hexagonal NbN(10$\bar{1}$0)/Si$_{2}$N$_{2}$O(010) by r2SCAN+rVV10 with HSE06 band edges (remark: this method failed a lab check: a barrier's change between two metals on one substrate) -> φ$_{Bn}$ 4.90 eV, φ$_{Bp}$ 1.75 eV
YAg(100)/GeAsSe(001) by r2SCAN+rVV10 with HSE06 band edges (remark: this method failed a lab check: a barrier's change between two metals on one substrate) -> φ$_{Bn}$ 1.33 eV, φ$_{Bp}$ 0.95 eV
TaNi$_{2}$Ga/Ge(001) metal-semiconductor junction by r2SCAN with HSE06 band edges (remark: this method failed its lab check) -> φ$_{Bn}$ 0.44 eV, φ$_{Bp}$ 0.21 eV
P42/mnm IrO2(110) on Fm-3m NaBr(100) by r2SCAN+rVV10 with HSE06 band edges (remark: this method failed a lab check: a barrier's change between two metals on one substrate) -> φ$_{Bn}$ 2.99 eV, φ$_{Bp}$ 2.35 eV
SrPd$_{2}$(100)/InVO$_{4}$(011) by r2SCAN+rVV10 with HSE06 band edges (remark: this method failed a lab check: a barrier's change between two metals on one substrate) -> φ$_{Bn}$ 0.83 eV, φ$_{Bp}$ 3.82 eV
Ir/InGaP$_{2}$(001) metal-semiconductor junction by r2SCAN with HSE06 band edges (remark: this method failed a lab check: a barrier's change between two contacts on one III–V crystal; this method failed a lab check: a barrier's change between two nitrides or other such compounds on Si or Ge) -> φ$_{Bn}$ 0.78 eV, φ$_{Bp}$ 0.95 eV
Si impurity at the Ga site of the NiAl(001)/GaAs(001) heterointerface, 1.56 × 10¹⁴ atoms per square centimeter by r2SCAN (remark: a lone dopant may differ; an idealized interface; this method failed its lab check on Si and Ge) -> Φ$_{Bn}$ 0.07 eV, valence-band Schottky barrier 0.89 eV
orthorhombic perovskite-structured YAlO$_{3}$(001)/Au(111) interface by r2SCAN+rVV10 with HSE06 band edges -> φ$_{Bn}$ 4.22 eV
CoGa on InP(110) by r2SCAN with HSE06 band edges (remark: this method failed a lab check: a barrier's change between two contacts on one III–V crystal; this method failed a lab check: a barrier's change between two nitrides or other such compounds on Si or Ge) -> φ$_{Bn}$ 0.26 eV, φ$_{Bp}$ 1.07 eV
P-3m1 Sb2Te(0001) on P63/mmc WS2(0001) by r2SCAN+rVV10 with HSE06 band edges (remark: this method failed a lab check: a barrier's change between two metals on one substrate) -> φ$_{Bn}$ 0.28 eV, φ$_{Bp}$ 1.22 eV
TaB$_{2}$(10$\bar{1}$2)/CuRhO$_{2}$(01$\bar{1}$2) by r2SCAN+rVV10 with HSE06 band edges (remark: this method failed a lab check: a barrier's change between two metals on one substrate) -> φ$_{Bn}$ 0.79 eV, φ$_{Bp}$ 1.50 eV
ZrTe(11$\bar{2}$0)/BaTe$_{3}$(100) by r2SCAN+rVV10 with HSE06 band edges (remark: this method failed a lab check: a barrier's change between two metals on one substrate) -> φ$_{Bn}$ 0.45 eV, φ$_{Bp}$ 0.93 eV
BaNbO$_{3}$(110)/Ga$_{2}$AsP(100) [zincblende (110)] by r2SCAN+rVV10 with HSE06 band edges (remark: this method failed a lab check: a barrier's change between two metals on one substrate) -> φ$_{Bn}$ 0.78 eV, φ$_{Bp}$ 0.98 eV
NbP(103)/BeSe(110) by r2SCAN+rVV10 with HSE06 band edges (remark: this method failed a lab check: a barrier's change between two metals on one substrate) -> φ$_{Bn}$ 1.71 eV, φ$_{Bp}$ 1.62 eV
VN(100)/InSe(0001) [P$\bar{6}$m2] by r2SCAN+rVV10 with HSE06 band edges (remark: this method failed a lab check: a barrier's change between two metals on one substrate) -> φ$_{Bn}$ -0.36 eV, φ$_{Bp}$ 1.46 eV
MoP/SiGe(110) metal-semiconductor junction by r2SCAN with HSE06 band edges (remark: this method failed its lab check) -> φ$_{Bn}$ 0.43 eV, φ$_{Bp}$ 0.60 eV